Computed values

formula & space group & case & method & remark & result \\
\hline
amorphous Si3N4 & - & one H2 molecule, at one cell's lowest site, centred 2.55 Å from the nearest atom of the undisturbed glass, closest contact H to N 2.20 Å & rev-vdW-DF2 on r2SCAN+rVV10 geometries & not checked against measurements; a learned potential made the glass; for the intact gas, which may also react with the glass & solution energy (from the free gas, negative if bound) 0.08 eV \\
amorphous InGaZnO4 with 6.9 OH per nm² & - & Mo(CO)6 adsorbed, 1.16 nm² cell & transition-state theory on rev-vdW-DF2//r2SCAN+rVV10 & not checked against measurements; one patch of a glass that a learned potential made; the slab has a lower form & Arrhenius activation energy of molecular desorption (250 °C) 0.51 eV; log10 of the rate constant of molecular desorption in s⁻¹ (150 °C) 10.9; log10 of the rate constant of molecular desorption in s⁻¹ (250 °C) 12.1; log10 of the rate constant of molecular desorption in s⁻¹ (350 °C) 12.9 \\
SiFI2(a) → SiI2(a) + F(a) on the Si-terminated (111) face of TiSi2, Strukturbericht C54 & - & - & harmonic transition-state theory on optB88-vdW//rev-vdW-DF2 & the same calculation in rev-vdW-DF2 missed its lab check on barriers & log10 of the forward rate constant in s⁻¹ (200 °C) 7.2; log10 of the forward rate constant in s⁻¹ (300 °C) 8.2; log10 of the forward rate constant in s⁻¹ (400 °C) 8.9; log10 of the backward rate constant in s⁻¹ (300 °C, per site at unit coverages) 10.1 \\
antipolar Pbca phase of Hf$_{0.5}$Zr$_{0.5}$O$_{2}$ with Ca substituted on 3.12% of the cation sites and 1.56% of the O sites vacant for charge compensation & - & stress-free, one quasi-random Zr16Hf15CaO63 cell & HSE06 on r2SCAN+rVV10 geometries & not checked against measurements & energy relative to the polar Pca21 phase -9.1 meV per formula unit \\
rhombohedral Mg$_{3}$In & R$\bar{3}$m & r2SCAN structure & r2SCAN & - & product ρλ of resistivity and mean free path (constant mean free path, along a) 13.0 ×10⁻¹⁶ Ω m²; product ρλ of resistivity and mean free path (constant mean free path, along c) 12.6 ×10⁻¹⁶ Ω m²; product ρλ of resistivity and mean free path (constant mean free path, from the conductivity's mean over directions) 12.8 ×10⁻¹⁶ Ω m² \\
dehydrated a-SiO$_{2}$ (1.4 free OH nm⁻², strained and exposed Si) & - & full inhibitor layer of aniline (bound by aniline → C6H6N* + H*, opening a bond of the surface), 1.45 nm² cell, 1.4 molecules per nm² & HSE06-D3(BJ)//r2SCAN+rVV10 & r2SCAN+rVV10 missed its lab check on layers' densities and losses; one more molecule would fit; one patch of a glass that a learned potential made; sensitive to the site; the slab has a lower form & mean reaction energy per molecule -2.35 eV \\
short-circuited Pt(001)/PbTiO$_{3}$(001)/Pt(001) capacitor with a tetragonal P4mm film & - & 17 cation planes thick, ending in TiO2, fcc Pt strained to fit the film, abrupt single-domain model, with Sn in place of all the outermost cations at its top interface & spin-polarized r2SCAN+rVV10 on geometries relaxed without spin & not checked against measurements & energy difference between the polarities (polarized up minus down) -1.90 J/m² \\
cleavage of the Si–N bond of the silicon nitride cluster model Si(NHSiH$_{3}$)$_{3}$-NH$_{2}$ by H$_{2}$SO$_{4}$ in aqueous solution & - & 3 further explicit waters, etchant at 1 mol/L, its parts already together, associative path & r2SCAN-D4/SMD//B3LYP-D4 & this method missed its lab check & Gibbs energy of the reactant complex relative to the separated reactants (25 °C) -32.5 kJ/mol; Gibbs energy of the first intermediate relative to the separated reactants (adduct, 25 °C) -12.9 kJ/mol; Gibbs energy of the second transition state relative to the separated reactants (2 H transfers, 25 °C) -8.8 kJ/mol; Gibbs energy of the second intermediate relative to the separated reactants (adduct, 25 °C) -36.5 kJ/mol; Gibbs energy of the third transition state relative to the separated reactants (Si-N breaks, 25 °C) -12.2 kJ/mol; Gibbs energy of the product complex relative to the separated reactants (25 °C) -87.9 kJ/mol \\
fragmentation of gas-phase Ru(CO)$_{3}$(NH$_{3}$)⁺ to NH$_{3}$⁺ and neutral Ru(CO)$_{3}$ & - & - & ωB97M-V//ωB97X-D3(BJ) & not checked against measurements & dissociation energy at 0 K 5.04 eV \\
Ti-substituted ZrO$_{2}$ with the tetragonal P42/nmc structure and an Ti cation fraction of 6.25% & - & stress-free, one quasi-random Zr30Ti2O64 cell & r2SCAN+rVV10 & - & effective coordination number of Ti 4.2; mean bond length of Ti 1.890 Å; effective coordination number of Zr 6.6; mean bond length of Zr 2.148 Å; effective coordination number of O 3.1; mean bond length of O 2.127 Å \\
diamond cubic silicon & Fd$\bar{3}$m & nearest-neighbor $\mathrm{Ag_{Si}}$–$\mathrm{H_{i}}$ pair, charge -1, spin 1/2, about Cs symmetry, nucleus: Si with 3 Si at 2.31 to 2.32 Å and 1 Ag at 2.36 Å, 4.08 Å from the atom with the most spin & PBEsol on HSE06 geometries & not fully relaxed & net spin on the atom (in its Voronoi cell) 0.013 electrons \\
a-Al$_{2}$O$_{3}$/a-InGa$_{3}$Zn$_{2}$O$_{8}$ interface with a nearby oxygen vacancy & - & 1.6 Å into the amorphous InGa3Zn2O8 from interface 2, at a site bonded to 1 Ga + 2 Zn & HSE06 & one site in one model & net spin moment (charge state +2) 0.00 μB; shortest distance across the vacancy, Ga-Zn (charge state +2) 3.09 Å \\